Computed values

[r2SCAN meta-GGA] Ru2Ca2CAs2 (space group C2/m): magnitude of the Ru quadrupole coupling constant = 33.9 MHz, highest-frequency Ru NQR line = 9.31 MHz, principal EFG component V_zz at the C site = -3.46 ×10²¹ V/m², EFG asymmetry parameter η at the C site = 0.36, principal EFG component V_zz at the As site = 7.05 ×10²¹ V/m², EFG asymmetry parameter η at the As site = 0.66
[r2SCAN meta-GGA] SnZn2AuSr (space group I4mm): optical reflectivity R at 450 nm = 57 %, optical reflectivity R at 550 nm = 63 %, optical reflectivity R at 633 nm = 57 %, optical reflectivity R at 650 nm = 56 %